TiNiSi-type MnCoSi by DFT (r2SCAN) -> formation energy -0.46 eV per atom
monoclinic lanthanum yttrium selenide (LaY₃Se₆) [P2₁/m] by strained cells' stresses (r²SCAN+rVV10) -> longitudinal elastic constant cl (input to AMSET) 106 GPa
trigonal Nd₂CF₂(0001) surface [P3̄m1] by r²SCAN+rVV10 (remark: 4f levels left out) -> E_vac − E_VBM 4.00 eV
monoclinic Cs₂Sb₃Te₆ [C2/m] by r²SCAN+rVV10, from the Fermi surface -> mean plasma energy ħω_p 1.77 eV
cubic TiW₃ intermetallic [Fm3̄m], (2 1 1)-oriented surface by DFT (r2SCAN) -> work function 4.08 eV
tetragonal titanium palladium silicide (TiPd₅Si) [P4/mmm] by DFT (r2SCAN) (remark: the magnetic order is undecided) -> maximum local moment m_max 0.18 μB, magnetization 0.00 T, absolute value of the spin polarization at EF 0.00 %, ferromagnetic stabilization energy relative to the lowest competing magnetic order 0.0 meV per magnetic atom
cubic molybdenum palladium nitride (Mo₃Pd₂N) [P4₁32] by r²SCAN, for the best-conducting or the mean polarisation -> lowest plasmon energy ħω_p (highest-conductivity or averaged polarization) 11.60 eV
MgGa2 [Pbam] by DFT (r2SCAN) -> B0 61 GPa